orthorhombic Co2Fe3NiPt4 in #25 by HSE12s -> magnetic moment 1.69 μB/atom
hexagonal AsFe3 (0001) surface in #194, thickness t = 10.5 Å by DFT-LDA -> work function 4.78 eV
trigonal In3Ni2 in #164, Cr at the In position (CrIn) (11-fold site), sublattice concentration 1/18 by MACE-MPA-0 (machine-learned potential) -> substitution energy 1.29 eV
monoclinic O3TiW (0 0 1) surface in #12, thickness t = 13.3 Å by GGA-PBEsol -> work function 2.94 eV
tetragonal CuHfSc2 (1 1 0) surface in #123, thickness t = 6.7 Å by r²SCAN -> surface energy 1.44 J/m2
tetragonal RhRu3Si4Y2 in #115, neutral antisite Rh on the Ru sublattice (RhRu) (site 3 of 3), 30-atom host supercell by r2SCAN+SOC -> density of states within about 0.4 eV of the Fermi level 0.405 states/eV per atom
NiAs-type STi (11-20) surface, thickness t = 14.4 Å by HSE (remark: doubtful: it includes the strain energy of another functional's geometry) -> surface energy 1.21 J/m2
orthorhombic BiInSe3 (0 1 0) surface in #62, thickness t = 8.2 Å by HSE -> surface energy 0.23 J/m2
orthorhombic Ga2Ni2Sr in #70 by r2SCAN+rVV10 -> density of states within about 0.2 eV of the Fermi level 0.564 states/eV per atom
orthorhombic CsPdRbS2 (1 0 0) surface in #44, thickness t = 11.0 Å by r2SCAN+SOC -> electron affinity 1.91 eV
rhombohedral Au2Mg4Sn in #166, neutral antisite Mg on the Au sublattice (MgAu), 28 atoms per supercell, pure elements as reference by r²SCAN -> formation energy 1.64 eV
Ba2BiTaO6 in R-3, Mo substituting for Bi, 1 in 4 by BLYP -> net spin moment of the cell 3 μB, largest spin moment on one atom 2.216 μB
Au2Zn2In in P4/mbm, (100) surface, 7.8 Å film by SG4 -> work function 4.37 eV
trigonal IrKS2 (11-20) surface in #164, thickness t = 7.3 Å by MS-PBEl -> electron affinity 2.69 eV
YScAgCu in P4mm, (110) surface, 7.2 Å film by GGA-PBEsol -> surface energy 1.23 J/m2
rhombohedral Au6Ba2MgSi in #166, In at the Au position (InAu), sublattice concentration 1/18 by PET-OMat-S (machine-learned potential) -> substitution energy 0.63 eV
tetragonal CoFeMnPd (1 1 0) surface in #99, thickness t = 5.8 Å by HSE (remark: doubtful: the cells may be in different spin or electronic states, so their differences needn't come from the stated change) -> work function 4.21 eV
monoclinic C3Hf4N3Nb2 in #10, neutral Hf-site vacancy (VHf) (site 2 of 2), 24 atoms per supercell, pure elements as reference by GGA-PBEsol -> formation energy 5.25 eV
hexagonal CuGaMn (11-20) surface in #187, thickness t = 4.1 Å by BEEF-vdW -> work function 4.68 eV
Ca2NiWO6 in P21/c, Pt substituting for Ni, 1 in 4 by PBEsol+DMFT -> largest lasting moment of a d shell in the paramagnet 1.869 μB, largest instantaneous moment of a d shell 1.909 μB
Ga2GeSe in I-42d, (110) surface, 6.1 Å film by HISS -> theoretical band gap 0.87 eV
MgRuNiGa in F-43m, (110) surface, 8.4 Å film by BEEF-vdW (remark: doubtful) -> density of states within about 0.2 eV of the Fermi level 0.742 states/eV per atom
cubic YZn2Zr (1 1 0) surface in #225, thickness t = 7.2 Å by BEEF-vdW (remark: doubtful: it includes the strain energy of another functional's geometry) -> surface energy 1.29 J/m2
tetragonal CuNb5 (1 1 0) surface in #123, thickness t = 9.3 Å by HSE -> work function 4.53 eV
MgPd3O6 in Cmmm, neutral Mg vacancy, 40-atom cell by HSE (remark: doubtful: the moment doesn't fit the electron count, so bands are partly filled on this k-mesh) -> theoretical widest gap near the Fermi level 0.872 eV, theoretical gap between filled and empty levels 0.000 eV, net spin moment of the cell 1 μB, largest spin moment on one atom 0.378 μB
rhombohedral Ag2AlCuSc4 in #166, neutral Sc-site vacancy (VSc) (8-fold site), 32 atoms per supercell, pure elements as reference by HSE (remark: doubtful: it includes the strain energy of another functional's geometry) -> formation energy 2.09 eV
monoclinic GeSc5Te5 (1 0 0) surface in #12, thickness t = 12.1 Å by HISS -> work function 3.83 eV
tetragonal As3In4N in #115, neutral In-site vacancy (VIn) (next to 4 As), 32 atoms per supercell, pure elements as reference by PET-OMat-S (machine-learned potential) -> formation energy 2.70 eV
Ta3MnSe8 in Imm2, Bi substituting for Se (site 4 of 4), 1 in 16 by r2SCAN+rVV10 (remark: not the ground state) -> density of states within about 0.4 eV of the Fermi level 0.424 states/eV per atom, spin polarisation near the Fermi level -6.40 %, net spin moment of the cell 6.502 μB, largest spin moment on one atom 3.541 μB
orthorhombic BCoFe in #46 by MACE-MPA-0 (machine-learned potential) -> shear modulus (Hill average) 150.3 GPa, Young's modulus (Hill average) 373.0 GPa, highest zone-centre vibration of the computed cell 509.6 cm⁻¹, energy of mixing from Fe2B and Co2B in the I4/mcm structure -25.49 meV/atom, Poisson's ratio (Hill average) 0.240, longitudinal speed of sound in a polycrystal 7.459 km/s
tetragonal GdScSi (1 0 0) surface in #139, thickness t = 8.3 Å by GGA-PBEsol -> mean distance to the nearest neighbour 2.829 Å, distance between the film's outermost nuclei 6.785 Å, shortest distance between two atoms 2.681 Å
tetragonal CuSb2U (1 0 0) surface in #129, thickness t = 4.3 Å by optB86b-vdW+SOC (remark: doubtful) -> work function 4.62 eV